DFT results

TiN(100) clean surface, reaction Ru(dmbd)(CO)3 → Ru(dmbd)(CO)2* + CO* (dissociative adsorption; dmbd = 2,3-dimethylbutadiene), lateral cell area of 1.16 nm² by r2SCAN+rVV10 (remark: a further reaction gives a lower product) → ΔE_ZPE of the product state, referenced to the separated reactants -0.04 eV
CH3NCH2/Ir(111) by r2SCAN+rVV10//rev-vdW-DF2 (remark: the same calculation in rev-vdW-DF2 missed its lab check) → adsorption energy E_ads (negative = bound) -2.27 eV, ΔE_form with CH4, NH3 and H2 gases as the energy reference 1.22 eV
gas-phase dissociative ionization e⁻ + NiCl2(NHMe2) → NiCl(NHMe2)⁺ + Cl + 2 e⁻ by PBE0-D3(BJ)//ωB97X-D3(BJ) (remark: not checked against measurements) → thermochemical threshold at 0 K 10.91 eV
O-deficient site (V_O) with 2 F added, close to the a-HfO2/a-In3GaZn2O8 interface, d_int = 0.5 Å (in a-In3GaZn2O8, from interface #2) by r2SCAN (remark: one site in one model; the defect moves or rebonds away from this site; a lower structure may be missing; not checked against measurements) → binding energy of 2 F relative to free atoms (positive = bound), with the Fermi level at the valence band maximum of amorphous In3GaZn2O8 6.10 eV, passivation energy gain relative to 2 free F atoms (positive = bound), for a midgap Fermi level in a-In3GaZn2O8 7.28 eV, binding energy against dissociation into 2 free F atoms (positive = bound), at E_F = E_C of amorphous In3GaZn2O8 8.47 eV
a-InGaZnO4 cooled at a rate of 3 × 10¹² K/s, Zn atom (neighbours O at 1.91, 1.94, 1.95 and 2.12 Å; H at 1.82 Å; nearest metal In at 3.22 Å; 1.82 Å from the defect) at interstitial H (charge 0; as H on metal; nearest metals Zn at 1.8 Å, Ga at 2.7 Å, Zn at 2.8 Å, Ga at 3.1 Å and Ga at 3.2 Å) by HSE06 on r2SCAN geometries (remark: a learned potential made the glass; the isotropic part lacks core polarization; this form is never the stable one in HSE06) → a_iso(⁶⁷Zn) -48.3 MHz, smallest-magnitude principal component of the zinc-67 hyperfine interaction -29.5 MHz, intermediate-magnitude principal value of the ⁶⁷Zn hyperfine tensor -53.6 MHz, principal value of A(⁶⁷Zn) with the largest magnitude -61.8 MHz
vapor-phase SnF(OH) splitting into neutral SnF and OH fragments by ωB97M-V//ωB97X-D3(BJ) (remark: not checked against measurements) → bond strength (BDE, 0 K) 4.10 eV
loss of one H atom from adsorbed CNH2 to the surface, forming CNH* and H*, on Si-terminated Mo3Si(110) by harmonic transition-state theory on RPBE//rev-vdW-DF2 → decadic logarithm of the forward rate coefficient in s⁻¹ at 200 °C 3.4, decadic logarithm of the forward rate coefficient in s⁻¹ at 300 °C 5.2, decadic logarithm of the forward rate coefficient in s⁻¹ at 400 °C 6.4, log10 of the reverse reaction rate per site in s⁻¹ at unit coverages and 300 °C 4.7
one Kr atom on free-standing graphene with a six-atom hole (one ring), at the penetration transition state by HSE06-D3(BJ) on r2SCAN+rVV10 geometries → size of the largest atomic moment that opposes the main one (in its PAW sphere) 0.59 μB, size of the largest atomic moment (in its PAW sphere) 0.59 μB
a single Cu adatom on Cu(111) with Mo in a quarter of its top layer by PBEsol (remark: the added element's arrangement is assumed) → shortest adatom–Cu bond length at the saddle point of the hop with the lowest activation energy 2.32 angstrom, adatom z coordinate at the saddle point of the easiest hop, with the clean surface's topmost atom at z = 0 1.85 angstrom, Bader charge at the transition state for the most favourable hop -0.03 e, abs(μ_spin) on the adatom (Hirshfeld, easiest-hop saddle) 0.05 μ_B
molybdenum (Mo) (Im-3m, cubic), (100) cleavage with H occupying interstitial sites on the fracture plane, 20.14 H atoms/nm² (2 per primitive in-plane cell), charge-neutral supercell, cleaved between atomic layers 1.58 Å apart by PBEsol on rescaled r2SCAN geometries (remark: may be of another magnetic state; may depend on the slab's thickness) → segregation energy per H atom from the bulk to the relaxed fracture surface (negative for an embrittler) -0.87 eV, change in relaxed work of separation ΔW_sep/W_sep,0 relative to the pure crystal -40.1 %
a-In–Ga–Zn–O with cation ratio In:Ga:Zn = 1:3:2, Zn atom (bonded to 4 O; 3.99 Å from the defect) at interstitial H (charge -1; as a hydroxyl; nearest metals Ga at 2.4 Å, Ga at 2.5 Å, Zn at 2.6 Å, Zn at 2.7 Å and In at 2.8 Å) by HSE06 on r2SCAN geometries (remark: such values missed their lab check; a learned potential made the glass; metals trap two of the electrons, and in HSE06 such forms are almost never as stable as charge +1) → ⁶⁷Zn quadrupole coupling constant (C_Q) 24.2 MHz
hydroxylated monoclinic HfO2(-111), with 2.3 terminal OH and 2.3 bridging OH per nm², N atom (in C9H24HfN3; bonded to 2 C and Hf, and to Hf of the surface; one of 2 alike) of the adsorbed product of the step O-H* + Hf(NEtMe)4 → O-Hf(NEtMe)3* + HNEtMe, coverage 0.76 per nm² by r2SCAN on r2SCAN+rVV10 geometries (remark: the product may have lower forms) → Bader charge on N in the ground state -1.28 e, final-state Bader charge of N, including the core-hole charge -1.20 e, gain in QTAIM electron population of the adsorbate due to the core hole (exaggerates the charge transfer) 0.22, initial-state N 1s CLS range over like atoms (max − min) 0.13 eV
adsorbate-free Co (0001) facet, surface Co atom (bonded to H and 9 Co, and to Si of the adsorbate; 0.1 Å above the adsorbate-free surface's top heavy atom; one of 6 alike) beside reacted trisilylamine (split into H8NSi3 (on Co) and H (on Co)), surface concentration Γ = 1.19 nm⁻² by PBEsol ΔSCF on r2SCAN+rVV10 geometries (remark: its lab check passed, but had no case like this; other products may be lower; about the mean of a spin-split line) → ΔBE(Co 2p3/2) vs. the substrate peak 0.03 eV
TiO2:Mg (rutile, 1 Mg_Ti + 1 V_O in 8 f.u.), most stable structure found, P1 symmetry, monodomain (101) film epitaxially constrained to RuO2, axes referred to ideal rutile, evaluated at fixed strain and 0 K by r2SCAN+rVV10 with PBEsol's Born charges and ε∞ (remark: this method missed its lab check; for one orientation of the dopants; r2SCAN+rVV10 missed a lab check of how strain shifts anatase's soft mode; undoped rutile TiO2 comes out much too soft) → through-thickness polarization induced by a 1 MV/cm field (polarity with the stronger response) 6.71 μC/cm2, out-of-plane W_st at 1 MV/cm (softer field polarity) 3.34 J/cm³
gaseous CuF(vtms), name: fluoro(vinyltrimethylsilane)copper by ωB97M-V without VV10//ωB97X-D3(BJ) (remark: not checked against measurements) → rotationally averaged electronic polarisability in the static limit 16.0 Å³
4H-SiC (P63mc), Sr on C's site, on the 2a site with 4 Si neighbours at a mean 1.89 Å by r2SCAN with HSE06 band edges (remark: a charge may not be stable) → upper limit of the stable charge-state range 5 e
Al(CH3CH(CH3)O)I2* on Al-terminated Al3Ti(110) by detailed balance with unit sticking on r2SCAN+rVV10//rev-vdW-DF2 (remark: the same calculation in rev-vdW-DF2 missed its lab check on binding energies) → log10 of the desorption rate constant in s⁻¹ at 200 °C -13.0, log10 of the desorption rate constant in s⁻¹ at 300 °C -7.5, log10 of the desorption rate constant in s⁻¹ at 400 °C -3.7
Ni2H (P-3m1) by rev-vdW-DF2 (remark: not checked against measurements) → Δ_fG at T = 200 °C, harmonic, referenced to Ni(s) + H2(g) at p(H2) = 1 bar 0.090 eV per atom, Δ_fG at T = 300 °C, harmonic, referenced to Ni(s) + H2(g) at p(H2) = 1 bar 0.109 eV per atom, Δ_fG at T = 400 °C, harmonic, referenced to Ni(s) + H2(g) at p(H2) = 1 bar 0.129 eV per atom
2H-MoS2 (P63/mmc), Rh on Mo's site by HSE06 → upper limit of the stable charge-state range 1 e, lower limit of the stable charge states -1 e
monoclinic zirconia, C_O–V_O complex, q = -1, S = 1/2, 4-fold and 3-fold coordinated O sites with mean Zr–O distances of 2.21 and 2.09 Å, approximate C1 symmetry by r2SCAN on HSE06 geometries → total carbon spin population 0.05 electrons, total oxygen spin population 0.25 electrons, total zirconium spin population 0.70 electrons
gas-phase ion-pair formation e⁻ + Fe(OH)(Me-amd) → Fe(Me-amd)⁺ + OH⁻ + e⁻, Me-amd: N,N'-dimethylacetamidinato by ωB97M-V//ωB97X-D3(BJ) (remark: not checked against measurements) → thermochemical threshold at 0 K 8.87 eV
the gas-phase dissociation Mo(cod)(CO)3 → Mo(cod)(CO)2 + CO, cod: 1,5-cyclooctadiene by B2GP-PLYP-D3(BJ)//ωB97X-D3(BJ) (remark: not checked against measurements) → bond strength (BDE, 0 K) 2.04 eV
an isolated pair of neutral B and Mg atoms, lowest electronic state found, head-on collision, by centre-of-mass energy by scalar-relativistic MP2 (remark: not checked against measurements) → minimum approach distance at an energy of 1000 eV 0.2474 angstrom, minimum approach distance at an energy of 3000 eV 0.133 angstrom
wurtzite aluminum nitride, Ni_i center by HSE06 (remark: a lower state may be missing; this method missed its lab check on levels) → emission linewidth at 300 K for hole capture by the 0 charge state 0.67 eV
Ru(0001)-(2×2)-O (0.25 ML, hcp sites), reaction Hf(NMe2)4 → C8H23HfN4* + H* (by C-H scission, on the surface's metal atoms; Hf(NMe2)4 = tetrakis(dimethylamido)hafnium), slab cell with a surface area of 1.01 nm² by rev-vdW-DF2//r2SCAN+rVV10 (remark: not checked against measurements) → adsorbed-product state energy with respect to the isolated reactants -2.06 eV
Cl–Y pair (neutral atoms, isolated), different orbitals for different spins, lowest state found by scalar-relativistic r2SCAN → net number of unpaired spins at a separation of 1.2 Å 4, net number of unpaired spins at a separation of 1.3 Å 2, net number of unpaired spins at a separation of 1.4 Å 0.00, net number of unpaired spins at a separation of 1.5 Å 0.00, net number of unpaired spins at a separation of 1.6 Å 0.00, net number of unpaired spins at a separation of 1.8 Å 0.00
β-Ga2O3(010), hydroxylated, terminal OH 5.8 nm⁻², bridging OH 5.8 nm⁻², reaction O-GaMe2* + N2O → O-GaMe(OMe)* + N2 (oxidant's insertion; following O-H* + GaMe3 → O-GaMe2* + CH4; the grafted Ga is bonded to one O and one OH of the surface), lateral cell area of 1.37 nm² by r2SCAN+rVV10 → zero-point energy correction to the activation energy from the adsorbed state -0.10 eV, zero-point vibrational energy (ZPVE) correction to the TS energy, relative to the separated reactants -0.08 eV, ZPE shift of the initial-state adsorption energy (before reaction) 0.03 eV, ZPE correction to the reaction energy, separated reactants → separated products 0.00 eV
HfO2 (polar orthorhombic Pca2₁) doped with Y on 12.5% of the cation sublattice and charge-balanced by vacancies on 3.12% of O sites, biaxially strained (+2%) (111) film, one Hf28Y4O62 special quasi-random supercell, monodomain state, direction 1 the long axis and direction 3 the polar axis, with P measured from fluorite by r2SCAN+rVV10 (remark: not checked against measurements) → elastic stiffness constant C44 62 GPa, elastic stiffness constant C55 53 GPa, elastic stiffness constant C66 82 GPa
ZnO (space group P6_3mc) doped with 8.8×10²⁰ cm⁻³ of Nb replacing 2.08% of the Zn atoms, periodic array of neutral dopants, at the undoped r2SCAN lattice, site symmetry m, no spin-orbit coupling by r2SCAN (remark: not checked against measurements; another form is close in energy, and other methods may prefer it) → mean energy of the lowest minority-spin Nb d level in the conduction band (above the valence band edge) 3.39 eV, bottom of the lowest minority-spin Nb d level in the conduction band (above the valence band edge) 3.38 eV, top of the lowest minority-spin Nb d level in the conduction band (above the valence band edge) 3.39 eV, filling of the lowest minority-spin Nb d level in the conduction band 0.0 %, share on Nb of the lowest minority-spin Nb d level in the conduction band 77 %
near-interface Si DB (back bonds to 2 Si + 1 Ge) in nitrided SiO2/strained Si0.75Ge0.25(110) (lattice-matched to Si), 1.0 Å from interface 2 on the Si0.75Ge0.25 side by r2SCAN (remark: one site in one model; shallow levels aren't counted) → equilibrium trap charge state with the Fermi level at E_v of Si0.75Ge0.25 0.00 e, lowest-energy charge state with the Fermi level at the Si0.75Ge0.25 CBM -1 e
a (110) superlattice of perovskite SrTiO3 and BaZrO3, 2 and 2 cation planes in turn, stress-free, space group P2, pseudocubic axes a ≤ b by PBEsol (remark: not checked against measurements) → lattice parameter a 4.018 angstrom, cell length b 4.030 angstrom, cell parameter along the c axis 4.116 angstrom, cell volume per formula unit 66.65 Å³, average inter-octahedral bond angle at the shared anions 170.1 deg
InN (P63mc), S on N's site at the inversion domain boundary of the type IDB* on (10-10), charge +1 by HSE06 on r2SCAN geometries (remark: not checked against measurements) → segregation energy at the site closest to the fault plane (negative = bound) 0.000 eV, minimum segregation energy among sites near the fault, negative if attractive -0.049 eV